DFT results

Crystal; Case; Theory; Remark; Result
near-interfacial P_Ge defect with H incorporated in GeO₂-on-Ge(001); 3.6 Å into the Ge from interface 1; HISS; "one site in one model; one charge is only metastable; the same calculation in HSE06 missed its lab check"; "energy of the +2/+1 charge transition level above the valence-band maximum of germanium -0.31 eV; energy of the +1/0 charge transition level above the valence-band maximum of germanium -0.05 eV"
interstitial O near the interface of HfO2 on Ge(001); 0.5 Å into the Ge from interface 1, the upper (001) face of Ge against HfO2, bonded to 2 Ge at charge +2, bonded to 1 Ge + 1 Hf at charge -2; TASK; "one site in one model; a metastable level in HSE06; the defect moves or rebonds away from this site; its depth differs with its charge; the same calculation in HSE06 missed its lab check"; energy of the -1/-2 charge transition level above the valence-band maximum of germanium 0.18 eV